zinc-blende InP (F-43m), interstitial P, charge +3, atom: P with 4 P at 2.36 to 2.38 Å, part of the defect
functional: r2SCAN ΔSCF
remark: such values missed their lab check, which had only other elements; one k-point can split like atoms by about 0.3 eV; less sure, as charge may have moved towards the hole
change in phosphorus 2p binding energy from its perfect-crystal value: 3.09 eV
core-hole screening component of the phosphorus 2p XPS chemical shift vs. the defect-free crystal: -0.11 eV